DFT results

| formula | functional | result |
|---|---|---|
| CH₃CH(C)OH/Co(0001) adsorption system | rev-vdW-DF2 | shortest bond from adsorbate C to surface Co 1.87 Å; longest C-C bond length within the adsorbate 1.52 Å; longest C-H bond length within the adsorbate 1.11 Å; C-O bond length within the adsorbate 1.43 Å; O-H bond length within the adsorbate 0.98 Å |
| CHCHCC adsorbed on the Al/Co-terminated CoAl(110) surface | rev-vdW-DF2 | shortest bond from adsorbate C to surface Co 1.85 Å; shortest bond from adsorbate C to surface Al 2.19 Å; longest C-C bond length within the adsorbate 1.41 Å; C-H bond length within the adsorbate 1.10 Å |
| CCCCC adsorbed on the Co/Si-terminated CoSi(100) surface | rev-vdW-DF2 | shortest bond from adsorbate C to surface Co 1.80 Å; shortest bond from adsorbate C to surface Si 1.81 Å; longest C-C bond length within the adsorbate 1.46 Å |
| Cp adsorbed on Co/Si-terminated CoSi2(110) | rev-vdW-DF2 | shortest bond from adsorbate C to surface Co 2.03 Å; shortest bond from adsorbate C to surface Si 1.93 Å; longest C-C bond length within the adsorbate 1.58 Å |